Computed values

## Pb4CdTe5 (space group #12), (100) surface, 7.7-Å-thick slab
r2SCAN results
surface energy σ: 0.4 J/m²

## Pb2SnSSe2 (space group Imm2), (100) surface, 6.3 Å film
SCAN results
remark: doubtful: it includes the strain energy of another functional's geometry
surface energy σ: 0.5 J/m²

## calcium oxide (CaO) (space group #194), (10-11) surface, 8.3-Å-thick slab
HSE06 results
surface energy σ: 1.2 J/m²
measured: CaO (Fm-3m): mean surface energy 1.31 J/m² (296 K, total surface energy, heat of solution)

## Zr3Mn2Au (space group #123), (110) surface, 4.5-Å-thick slab
SevenNet-l3i5 (machine-learned potential) results
surface energy σ: 1.3 J/m²

## AgCuNiSn (space group #40), (010) surface, 8.9-Å-thick slab
WC results
remark: doubtful: it includes the strain energy of another functional's geometry
surface energy σ: 1.0 J/m²

## HfPd8Al2 (space group #71), (001) surface, 12.2-Å-thick slab
MS-B86bl results
remark: doubtful: it includes the strain energy of another functional's geometry
surface energy σ: 1.6 J/m²

## copper germanium sulfide (Cu2GeS3) (space group #44), (100) surface, 3.7-Å-thick slab
HSE06 results
remark: doubtful: it includes the strain energy of another functional's geometry
surface energy σ: 0.3 J/m²

## LaCoN3 (space group #2), (100) surface, 8.1-Å-thick slab
LDA+U results
remark: doubtful: it includes the strain energy of another functional's geometry
surface energy σ: 0.8 J/m²

## half-Heusler TaIrGe, (110) surface, 12.6-Å-thick slab
r2SCAN+D3(BJ) results
surface energy σ: 2.9 J/m²

## Pt3Te8 (space group R-3), (0001) surface, 3.6 Å film
HISS results
remark: doubtful: it includes the strain energy of another functional's geometry
surface energy σ: 0.2 J/m²

## LiCaBi (space group #62), (100) surface, 11.5-Å-thick slab
PET-OMAD-S (machine-learned potential) results
remark: doubtful: the cell isn't fully relaxed
surface energy σ: 0.9 J/m²

## V7Sn (space group #139), (100) surface, 10.6-Å-thick slab
r2SCAN+SOC results
remark: doubtful: it includes the strain energy of another functional's geometry
surface energy σ: 2.4 J/m²

## Y2PtTe (space group R3m), (11-20) surface, 6.2 Å film
PBEsol results
surface energy σ: 1.1 J/m²

## ordered Cd0.8Hg0.2S0.8Se0.2 (space group #160), (11-20) surface, 6.2-Å-thick slab
HSE06 results
surface energy σ: 0.4 J/m²

## PtAu4Cu5 (space group #123), (101) surface, 11.0-Å-thick slab
EAM (force field) results
surface energy σ: 1.6 J/m²

## Ru2NiAl2 (space group #107), (110) surface, 8.3-Å-thick slab
WC results
remark: doubtful: it includes the strain energy of another functional's geometry
surface energy σ: 2.1 J/m²

## ordered Ga0.4Al0.6N (space group #12), (010) surface, 8.2-Å-thick slab
r2SCAN+D3(BJ)-ATM results
surface energy σ: 1.6 J/m²

## γ-lithium iron(III) oxide, (001) surface, 8.1-Å-thick slab
r2SCAN results
surface energy σ: 0.9 J/m²

## LaAgSb2 (space group #129), (100) surface, 4.4-Å-thick slab
WC results
remark: doubtful: it includes the strain energy of another functional's geometry
surface energy σ: 0.9 J/m²

## SrAl2Te4 (space group #97), (100) surface, 12.3-Å-thick slab
PET-OMAD-S (machine-learned potential) results
surface energy σ: 0.2 J/m²

## molybdenum diarsenide (MoAs2) (space group #12), (010) surface, 8.2-Å-thick slab
LDA results
remark: doubtful: it includes the strain energy of another functional's geometry
surface energy σ: 1.8 J/m²

## Ta7Mo (space group #166), (11-20) surface, 6.9-Å-thick slab
PBEsol results
surface energy σ: 2.7 J/m²

## Hf2MoSi2 (space group #127), (100) surface, 6.6-Å-thick slab
PET-OMAD-S (machine-learned potential) results
surface energy σ: 2.6 J/m²

## K2LaO6At (space group #225), (110) surface, 6.1-Å-thick slab
HSE06 results
surface energy σ: 0.9 J/m²